Simulation summary

[DFT-LDA] Ta₂V₃C₄ (C2/m, #12), dilute As impurity: ΔH_sol(As on C site) = 1.94 eV, ΔH_sol(As on C site) at saturation = 3.06 eV, change in supercell volume on replacing one carbon atom with arsenic = 11.4 Å³
[r2SCAN meta-GGA] TiNb₂C₂ (C2/c, #15), dilute As impurity: ΔH_sol(As on C site) = 1.64 eV, ΔH_sol(As on C site) at saturation = 3.29 eV, change in supercell volume on replacing one carbon atom with arsenic = 12.7 Å³